formula  system  theory  remark  result
bare Cu(111)  reaction [C6H6N]* + Si(NCO)4 → NCO* + [C6H6N]Si(NCO)3 at a full inhibitor layer of aniline (bound by aniline → C6H6N* + ½ H2; 5.4 per nm²), 1.48 nm² cell  optB88-vdW//r2SCAN+rVV10  not checked against measurements; a higher saddle may lie on the way; a surface atom is drawn up, over an unknown barrier; an unconfirmed saddle  transition-state energy relative to the separated reactants 1.26 eV; surface reaction barrier starting from the adsorbed state 1.84 eV
bare Ru(0001) surface  reaction TaCl5 → TaCl4* + Cl* at a full inhibitor layer of butanethiol (bound by BuSH → C4H9S* + ½ H2; 5.7 per nm²), in-plane cell area 1.57 nm²  optB88-vdW//r2SCAN+rVV10  not checked against measurements; an unconfirmed saddle; the inhibitors move aside, over an unknown barrier  transition-state energy relative to the separated reactants 1.19 eV; surface reaction barrier starting from the adsorbed state 1.99 eV; inhibitor-induced shift in transition-state energy (inhibited minus uninhibited surface, each at its best site) 4.41 eV
clean c-TaN(100), distorted  reaction MoO2Cl2 → MoO2Cl* + Cl* at a full inhibitor layer of bis(dimethylamino)dimethylsilane (bound by SiMe2(NMe2)2 → SiC4H12N* + C2H6N*; 1.3 per nm²), less one molecule per cell,, in-plane cell area 1.54 nm²  optB88-vdW//r2SCAN+rVV10  not checked against measurements; its electronic state is in doubt; the ideal slab's distortion is peculiar to this cell  transition-state energy relative to the separated reactants -5.51 eV; surface reaction barrier starting from the adsorbed state 0.67 eV; inhibitor-induced shift in transition-state energy (inhibited minus uninhibited surface, each at its best site) -0.44 eV
bare W(110) surface  reaction Hf(NMe2)4 → Hf(NMe2)3* + NMe2* (Hf(NMe2)4 = tetrakis(dimethylamido)hafnium) at a full inhibitor layer of octylphosphonic acid (bound by OctPO3H2 → PC8H18O3* + ½ H2; 5.4 per nm²), in-plane cell area 1.48 nm²  rev-vdW-DF2//r2SCAN+rVV10  not checked against measurements; a surface atom is drawn up, over an unknown barrier; from a constrained structure, not a true saddle; its electronic state is in doubt; the inhibitors move aside, over an unknown barrier  transition-state energy relative to the separated reactants 15.20 eV; surface reaction barrier starting from the adsorbed state 15.74 eV; inhibitor-induced shift in transition-state energy (inhibited minus uninhibited surface, each at its best site) 18.20 eV
SiO2(101) (α-cristobalite, 4.9 single SiOH/nm²)  reaction O-H* + MoCl5 → O-MoCl4* + HCl at a full inhibitor layer of (dimethylamino)trimethylsilane (bound by SiMe3(NMe2) + H* → SiC3H9* + C2H7N; 2.5 per nm²), less one molecule per cell,, in-plane cell area 1.63 nm²  rev-vdW-DF2//r2SCAN+rVV10  not checked against measurements; an unconfirmed saddle  transition-state energy relative to the separated reactants -0.06 eV; surface reaction barrier starting from the adsorbed state 0.62 eV; inhibitor-induced shift in transition-state energy (inhibited minus uninhibited surface, each at its best site) 0.75 eV
pristine (100) surface of TiN  reaction RuO4 → RuO3* + O* at a full inhibitor layer of 1-hexyne (bound by BuCCH → C6H9* + ½ H2; 5.6 per nm²), in-plane cell area 1.78 nm²  rev-vdW-DF2//r2SCAN+rVV10  not checked against measurements; a surface atom is drawn up, over an unknown barrier; the inhibitors move aside, over an unknown barrier; the top may be a constrained point on the way into the layer; the top of the way in, as none of the reaction's own was located  transition-state energy relative to the separated reactants -0.34 eV; inhibitor-induced shift in transition-state energy (inhibited minus uninhibited surface, each at its best site) 5.27 eV
bare Mo(110) surface  reaction Si(OH)(OtBu)3 → Si(OtBu)3* + OH* (Si(OH)(OtBu)3 = tris(tert-butoxy)(hydroxy)silane) at a full inhibitor layer of (dimethylamino)trimethylsilane (bound by SiMe3(NMe2) → SiC5H14N* + ½ H2; 2.0 per nm²), less one molecule per cell,, in-plane cell area 1.54 nm²  optB88-vdW//r2SCAN+rVV10  not checked against measurements; from a constrained structure, not a true saddle  transition-state energy relative to the separated reactants -0.33 eV; surface reaction barrier starting from the adsorbed state 1.11 eV; inhibitor-induced shift in transition-state energy (inhibited minus uninhibited surface, each at its best site) 1.39 eV
OH-terminated amorphous HfO2 (6.7 OH nm⁻²)  reaction O-H* + GaCl3 → O-GaCl2* + HCl, in-plane cell area 1.19 nm²  r2SCAN+rVV10  this method missed its lab check on barriers; a lower path may exist; one patch of a glass that a learned potential made; the products lie above the transition state; the saddle covers only an earlier part of the step  transition-state energy relative to the separated reactants -1.22 eV
amorphous Al2O3 with 7.2 OH per nm²  reaction [C7H5O2]* + MoCl5 → Cl* + [C7H5O2]MoCl4* at a full inhibitor layer of benzoic acid (bound by PhCOOH + OH* → C7H5O2* + H2O; 4.5 per nm²), less one molecule per cell,, 1.11 nm² cell  HSE06-D3(BJ)//r2SCAN+rVV10  not checked against measurements; from a constrained structure, not a true saddle; one patch of a glass that a learned potential made; the slab has a lower form  transition-state energy relative to the separated reactants 1.49 eV; surface reaction barrier starting from the adsorbed state 2.37 eV